Computed values

Calculations on SnGe11 [C2, no. 5] with PBEsol yield a calculated gap between the highest occupied and lowest unoccupied levels of 0.100 eV.
Calculations on In7AlP6As2 [R3m, no. 160] with PBEsol yield a calculated largest energy gap near the Fermi level of 0.235 eV and a calculated gap between the highest occupied and lowest unoccupied levels of 0.235 eV.
With r²SCAN+rVV10+SOC, we obtain for I at the Te position (I_Te) (site 3 of 4) in Cd5ZnS2Te4 [P1, no. 1] (sublattice concentration 1/8) (remark: doubtful: it includes the strain energy of another functional's geometry) a ΔE_sub of 0.7 eV.
Calculations on AuAg12Sn3 [Amm2, no. 38] with LDA yield an average DOS within approximately ±0.4 eV of the Fermi level of 0.291 states/eV per atom.
Calculations on Na at the Mg position (Na_Mg) in calcium titanate-type MgAl2O4 (sublattice concentration 1/6) with r2SCAN yield a calculated largest energy gap near the Fermi level of 5.733 eV and a calculated gap between the highest occupied and lowest unoccupied levels of 0.000 eV.
With PET-OMat-S (machine-learned potential), we obtain for a neutral Ti-on-Co antisite in TiCoSn [P63/mmc] (36-atom cell, from the pure elements) an energy of formation of 0.7 eV.
With r²SCAN+D3(BJ), we obtain for the MgCd2S3 (100) surface [Cmc21, no. 36] (d_slab = 18.4 Å) a γ_surf of 0.6 J/m^2.
With PBEsol, we obtain for Zn at the Sn position (Zn_Sn) (6-fold site) in Ir2PdSn4 [R-3m, no. 166] (sublattice concentration 1/16) an average DOS within approximately ±0.4 eV of the Fermi level of 0.436 states/eV per atom.
With r²SCAN+SOC, we obtain for a neutral H interstitial in BaCuSi [P4/nmm] (24-atom cell) an average DOS within approximately ±0.4 eV of the Fermi level of 0.500 states/eV per atom.
With optPBE-vdW, we obtain for Sc2BiSe [C2/m, no. 12] an average DOS within approximately ±0.4 eV of the Fermi level of 0.556 states/eV per atom.
Calculations on a neutral Mo-on-Ti antisite defect (Mo_Ti) in Ti2MoCu [Fm-3m, no. 225] (32-site supercell) with PBEsol yield an average DOS within approximately ±0.4 eV of the Fermi level of 0.838 states/eV per atom.
With SevenNet-l3i5 (machine-learned potential), we obtain for Ti6Sn2O [P-3m1, no. 164] an incompressibility of 119 GPa.
Calculations on TlSe-type KInS2 with PET-OMAD-S (machine-learned potential) (remark: without LO-TO splitting) yield a highest phonon wavenumber at q = 0 (without LO–TO splitting) of 333 cm⁻¹.
Calculations on Cs2InBr3Cl2 [Cm, no. 8] with PBEsol yield an electron effective mass of 0.53 m0.
With WC, we obtain for La2Au3Cu [Pmm2, no. 25] an average DOS within approximately ±0.4 eV of the Fermi level of 0.701 states/eV per atom.
Calculations on SrMg3Hf2Zr2Sb8 [C2/m] with PET-OMat-S (machine-learned potential) yield a polycrystalline transverse sound velocity of 1.896 km s⁻¹ and a Debye temperature from elastic constants of 210.5 K.
With r2SCAN, we obtain for a neutral In vacancy (site 2 of 2) in CaIn6Sn [P4/mmm] (32-atom cell, from the pure elements) (remark: doubtful) an energy of formation of 0.5 eV.
With PBEsol, we obtain for the Sc2Zn2Al (100) surface [P4/mbm, no. 127] (d_slab = 13.4 Å) a work function Φ of 3.3 eV.
With r2SCAN, we obtain for Ta at the Ti position (Ta_Ti) in ZrTi2N4 [Cmcm, no. 63] (sublattice concentration 1/12) a ΔE_sub of -0.1 eV.
Calculations on the Ti3Se4 (110) surface [C2/m, no. 12] (d_slab = 10.0 Å) with PBEsol yield an average DOS within approximately ±0.2 eV of the Fermi level of 0.811 states/eV per atom.
Calculations on As at the S position (As_S) (site 2 of 3) in HfSnS3Te [P3m1, no. 156] (sublattice concentration 1/12) with HSE06+D3(BJ) yield an average DOS within approximately ±0.4 eV of the Fermi level of 0.149 states/eV per atom.
Calculations on the InAl3As2Sb2 (11-20) surface [P3m1, no. 156] (d_slab = 8.5 Å) with HSE06 yield a CBM depth below vacuum of 3.6 eV.
With WC, we obtain for the Ag2HgGeSSe3 (010) surface [Cm, no. 8] (d_slab = 4.1 Å) an ionization energy of 5.6 eV.
Calculations on a neutral Mo vacancy (site 2 of 4) in Ti3Mo4RuN8 [Cm] (32-atom cell) with HSE06 yield an average DOS within approximately ±0.4 eV of the Fermi level of 0.296 states/eV per atom.